At the GGA-PBEsol level, NbGaN2 (space group P3m1) shows a C13 of 130.7 GPa, a C33 of 378.5 GPa, a C44 of 39.06 GPa, a Drude plasma energy ħω_p averaged over directions of 3.668 eV, a bare in-plane plasma frequency ω_p,ab of 3.577 eV and an unscreened plasma frequency along c of 3.844 eV.

At the HSE06+D3(BJ) level, YHBr2 (space group P6_3/mmc, #194) shows a C13 of 9.25 GPa, a C33 of 39.89 GPa, a C44 of 9.72 GPa and a ν_VRH of 0.236.

At the GGA-PBEsol level, FrNa2AsS4 (space group I-42m, #121) shows a C13 of 13.46 GPa, a C33 of 28.20 GPa, a C44 of 5.80 GPa, a ν_VRH of 0.329, a polycrystalline longitudinal sound velocity of 3.169 km/s and a v_t (polycrystal) of 1.601 km/s.

At the GGA-PBEsol level, AgCuAl2Se4 (space group I-42m, #121) shows a C13 of 57.76 GPa, a C33 of 87.22 GPa, a C44 of 28.73 GPa, a ν_VRH of 0.353, a polycrystalline longitudinal sound velocity of 4.438 km/s and a v_t (polycrystal) of 2.114 km/s.

According to GGA-PBEsol, CsLiZnTe2 (space group I-4m2, #119) has a C13 of 13.90 GPa, a C33 of 32.72 GPa, a C44 of 14.95 GPa, a ν_VRH of 0.233, a polycrystalline longitudinal sound velocity of 2.896 km/s and a v_t (polycrystal) of 1.709 km/s.

At the DFT-LDA level, Pb2SBr2 (space group R-3m, #166) shows a C13 of 23.27 GPa, a C33 of 39.81 GPa, a C44 of 18.03 GPa and a ν_VRH of 0.294.

According to GGA-PBEsol, HfZrMoCu (space group P4mm, #99) has a C13 of 100.6 GPa, a C33 of 189.8 GPa, a C44 of 49.75 GPa, a Drude plasma energy ħω_p averaged over directions of 4.894 eV, a bare in-plane plasma frequency ω_p,ab of 4.974 eV and an unscreened plasma frequency along c of 4.728 eV.

At the GGA-PBEsol level, Cu3NbSeTe3 (space group R3m, #160) shows a C13 of 20.74 GPa, a C33 of 61.44 GPa, a C44 of 24.42 GPa, a ν_VRH of 0.233, a polycrystalline longitudinal sound velocity of 3.342 km/s and a v_t (polycrystal) of 1.971 km/s.

According to r²SCAN, TiPtAl2 (space group P4/mmm, #123) has a C13 of 122.0 GPa, a C33 of 221.5 GPa, a C44 of 106.8 GPa, a ν_VRH of 0.288, a polycrystalline longitudinal sound velocity of 5.725 km/s and a v_t (polycrystal) of 3.123 km/s.

At the rVV10 level, Ag2TeI6 (space group R-3, #148) shows a C13 of 15.06 GPa, a C33 of 27.66 GPa, a C44 of 7.68 GPa and a ν_VRH of 0.332.

According to optPBE-vdW, Sc3In2GaN6 (space group P3m1) has a C13 of 97.08 GPa, a C33 of 168.8 GPa, a C44 of 47.35 GPa, a ν_VRH of 0.336, a polycrystalline longitudinal sound velocity of 6.362 km/s and a v_t (polycrystal) of 3.163 km/s.

According to GGA-PBEsol, In2Se (space group P-3m1, #164) has a C13 of 33.24 GPa, a C33 of 61.50 GPa, a C44 of 27.88 GPa, a ν_VRH of 0.297, a polycrystalline longitudinal sound velocity of 3.032 km/s and a v_t (polycrystal) of 1.630 km/s.

At the HSE06+D3(BJ) level, ZrPb2S5Se (space group P3m1, #156) shows a C13 of 18.66 GPa, a C33 of 42.45 GPa, a C44 of 8.88 GPa and a ν_VRH of 0.286.

According to GGA-PBEsol, VWAl (space group I4mm, #107) has a C13 of 131.4 GPa, a C33 of 277.8 GPa, a C44 of 110.5 GPa, a Drude plasma energy ħω_p averaged over directions of 3.512 eV, a bare in-plane plasma frequency ω_p,ab of 3.319 eV and an unscreened plasma frequency along c of 3.870 eV.

According to GGA-PBEsol, Al5As4Sb (space group I-4, #82) has a C13 of 51.04 GPa, a C33 of 101.4 GPa, a C44 of 47.90 GPa, a ν_VRH of 0.269, a H_V (empirical estimate) of 5.581 GPa and a polycrystalline longitudinal sound velocity of 5.513 km/s.

At the DFT-LDA level, CaS2 (space group I4/mcm, #140) shows a C13 of 30.69 GPa, a C33 of 115.3 GPa, a C44 of 40.83 GPa, a ν_VRH of 0.238, a polycrystalline longitudinal sound velocity of 6.538 km/s and a v_t (polycrystal) of 3.834 km/s.

According to LDA+U, CuAl2AsSe2 (space group I-4m2, #119) has a C13 of 60.63 GPa, a C33 of 103.8 GPa, a C44 of 43.08 GPa, a ν_VRH of 0.309, a polycrystalline longitudinal sound velocity of 5.137 km/s and a v_t (polycrystal) of 2.701 km/s.

At the GGA-PBEsol level, BaRh2Zn (space group R-3m, #166) shows a C13 of 22.70 GPa, a C33 of 114.0 GPa, a C44 of 9.75 GPa, a Drude plasma energy ħω_p averaged over directions of 2.030 eV, a bare in-plane plasma frequency ω_p,ab of 2.333 eV and an orientation-averaged ρλ product of 30.69 10⁻¹⁶ Ω m².

At the HSE level, RbSnAs (space group P3m1, #156) shows a C13 of 14.74 GPa, a C33 of 43.52 GPa, a C44 of 12.67 GPa, a ν_VRH of 0.261, a polycrystalline longitudinal sound velocity of 3.240 km/s and a v_t (polycrystal) of 1.841 km/s.

At the GGA-PBEsol level, ScPtPdZn (space group I-4m2) shows a C13 of 141.9 GPa, a C33 of 213.4 GPa, a C44 of 80.25 GPa, a ν_VRH of 0.338, a polycrystalline longitudinal sound velocity of 4.616 km/s and a v_t (polycrystal) of 2.282 km/s.

At the rVV10 level, HgAlSCl (space group P3m1, #156) shows a C13 of 6.85 GPa, a C33 of 28.22 GPa, a C44 of 4.25 GPa and a ν_VRH of 0.291.

At the GGA-PBEsol level, BaSr3S4 (space group P4/mmm) shows a C13 of 18.15 GPa, a C33 of 116.9 GPa, a C44 of 23.28 GPa, a ν_VRH of 0.244, a polycrystalline longitudinal sound velocity of 4.878 km/s and a v_t (polycrystal) of 2.839 km/s.

According to PBEsol+D3(BJ), TlKF2 (space group R-3m, #166) has a C13 of 35.12 GPa, a C33 of 62.78 GPa, a C44 of 25.13 GPa, a ν_VRH of 0.314, a polycrystalline longitudinal sound velocity of 3.226 km/s and a v_t (polycrystal) of 1.679 km/s.

At the HSE level, ScZrIr2 (space group P4/mmm, #123) shows a C13 of 139.3 GPa, a C33 of 295.3 GPa, a C44 of 79.72 GPa, a ν_VRH of 0.306, a polycrystalline longitudinal sound velocity of 4.789 km/s and a v_t (polycrystal) of 2.530 km/s.

At the optB88-vdW level, IrPtAl2 (space group P4/mmm, #123) shows a C13 of 163.8 GPa, a C33 of 280.8 GPa, a C44 of 85.76 GPa, a ν_VRH of 0.314, a polycrystalline longitudinal sound velocity of 5.032 km/s and a v_t (polycrystal) of 2.618 km/s.

According to rVV10, Hf2ZrS4Se2 (space group P3m1, #156) has a C13 of 11.22 GPa, a C33 of 42.74 GPa, a C44 of 10.17 GPa and a ν_VRH of 0.239.

According to GGA-PBEsol, MnCu8 (space group I4/mmm, #139) (remark: not the ground state) has a C13 of 141.4 GPa, a C33 of 188.6 GPa, a C44 of 89.49 GPa, a largest single-site spin moment (m_max) of 3.551 μ_B, a ν_VRH of 0.345 and a polycrystalline longitudinal sound velocity of 5.069 km/s.

At the GGA-PBEsol level, NbMo2CrO6 (space group R3, #146) (remark: doubtful) shows a C13 of 205.6 GPa, a C33 of 507.1 GPa, a C44 of 172.8 GPa, a largest single-site spin moment (m_max) of 1.380 μ_B, a ν_VRH of 0.373 and a polycrystalline longitudinal sound velocity of 6.680 km/s.

According to vdW-DF3-opt1, Cs2NaTaSe4 (space group I-42m, #121) has a C13 of 5.31 GPa, a C33 of 44.80 GPa, a C44 of 3.12 GPa and a ν_VRH of 0.338.

At the BEEF-vdW level, ScAgAu (space group I4mm) shows a C13 of 63.92 GPa, a C33 of 162.0 GPa, a C44 of 48.17 GPa and a ν_VRH of 0.313.

At the rVV10 level, Co2CrSe4 (space group P-42m, #111) shows a C13 of 20.37 GPa, a C33 of 32.30 GPa, a C44 of 5.39 GPa, a largest single-site spin moment (m_max) of 0.890 μ_B and a ν_VRH of 0.336.

According to GGA-PBEsol, Ca2Ag (space group I4/mmm, #139) has a C13 of 20.16 GPa, a C33 of 41.86 GPa, a C44 of 16.79 GPa, a Drude plasma energy ħω_p averaged over directions of 4.694 eV, a bare in-plane plasma frequency ω_p,ab of 4.646 eV and an unscreened plasma frequency along c of 4.789 eV.